* H-covered AlN(000-1), neutral Sb atom on N's site, three in four outer atoms covered by H, A = 1.00 nm²: HSE06-D3(BJ)//r2SCAN+rVV10 (remark: r2SCAN+rVV10 missed its lab check; includes a rearrangement of the surface) segregation energy from the fifth atomic layer to the top atomic layer (a covered site) (negative if favourable) -3.59 eV, segregation energy from the fifth atomic layer to the top atomic layer (a threefold site) (negative if favourable) -5.20 eV, third-layer segregation energy relative to the fifth layer, negative if favourable -0.21 eV